Calculated properties

We ran HSE06-D3(BJ)//r2SCAN+rVV10 on the etch step (*Si)Ge(OH)3 + HF(g) + H2O(g) → *SiH + GeF(OH)3(g) + H2O(g) (HF breaking the last Ge-Si back bond, with H2O as the proton's relay) on Si(111) with every top Si atom bearing a single H (1.15 nm² cell) (remark: r2SCAN+rVV10 missed its lab check on barriers) and found that its activation barrier (from the adsorbed state) is 2.57 eV, its transition-state energy (relative to the separated reactants) is 1.46 eV and its reverse barrier (from the adsorbed products) is 2.07 eV. When the reaction OH* + AcOH → OAc* + H2O (AcOH = acetic acid) on methyl-terminated amorphous SiO2 with residual OH (2.8 Si-CH3 and 1.4 OH per nm²), a model of SiOCH (1.45 nm² cell) is calculated with optB88-vdW//r2SCAN+rVV10 (remark: r2SCAN+rVV10 missed its lab check on barriers; a lower, reacted state exists; one patch of a glass that a learned potential made; the slab may have a lower form), the activation barrier (from the adsorbed state) is 0.92 eV.